Simulation summary

[SOGGA11] Y8GeAs3Te4 (space group R-3m), Se substituting for Te (site 1 of 2), 1 in 8 (remark: doubtful: it includes the strain energy of another functional's geometry): energy of substitution = -0.27 eV
[PET-OMat-S (machine-learned potential)] monoclinic Ru2NiAgAl6 (space group C2), Hg-on-Al substitution (Hg_Al) (site 4 of 6), 1 in 18: energy of substitution = 1.79 eV
[PET-OMat-S (machine-learned potential)] trigonal La2Y2Lu2O9 (space group P-3m1), Hf-on-Y substitution (Hf_Y), 1 in 6: energy of substitution = 0.23 eV
[HSE06 hybrid DFT] WMo3P6As2 (space group Cm), Ge substituting for P (site 2 of 6), 1 in 18: energy of substitution = 1.22 eV
[DFT (PBEsol)] tetragonal WO3 (space group P4/ncc), Al-on-W substitution (Al_W), 1 in 8 (remark: doubtful: the cell isn't fully relaxed): energy of substitution = 4.65 eV
[DFT-LDA] monoclinic Ba2ZnAl2 (space group C2/m), Hg-on-Zn substitution (Hg_Zn), 1 in 7 (remark: doubtful: it includes the strain energy of another functional's geometry): energy of substitution = -0.54 eV
[HSE06 hybrid DFT] monoclinic FePd3 (space group C2/m), Cd-on-Pd substitution (Cd_Pd) (site 3 of 3), 1 in 24 (remark: doubtful: it includes the strain energy of another functional's geometry): energy of substitution = -0.30 eV
[r2SCAN+D3(BJ)-ATM] orthorhombic Mg2CdHgTe4 (space group Amm2), Bi-on-Te substitution (Bi_Te) (next to 1 Cd, 1 Hg and 2 Mg), 1 in 16: energy of substitution = 2.34 eV
[r2SCAN+SOC] tetragonal Ca2Ir3ZnGa4 (space group P-4m2), Hg-on-Ga substitution (Hg_Ga) (site 2 of 3), 1 in 16: energy of substitution = 1.73 eV
[DFT-LDA] rock-salt SnTe, Cr-on-Sn substitution (Cr_Sn), 1 in 16 (remark: doubtful: it includes the strain energy of another functional's geometry): energy of substitution = 1.76 eV
[HSE06 hybrid DFT] CrSnS2 (space group P-1), N substituting for S, 1 in 16 (remark: doubtful: it includes the strain energy of another functional's geometry): energy of substitution = 6.02 eV
[r2SCAN+D3(BJ)-ATM] Sr2CuO2Br (space group R-3m), I substituting for Br, 1 in 4: energy of substitution = 0.83 eV
[r2SCAN meta-GGA] cubic Bi4Ge3O12 (space group I-43d), Ag-on-Ge substitution (Ag_Ge), 1 in 6: energy of substitution = 7.89 eV
[r2SCAN meta-GGA] monoclinic Ge11Si (space group C2), As-on-Ge substitution (As_Ge) (site 1 of 6), 1 in 44 (remark: doubtful): energy of substitution = 0.47 eV
[DFT (PBEsol)] Sr2CuO3 (space group Immm), Pb substituting for Sr, 1 in 10: energy of substitution = 3.85 eV
[HSE06 hybrid DFT] D022 NbAl3 (space group I4/mmm), Pb substituting for Nb, 1 in 9: energy of substitution = 5.73 eV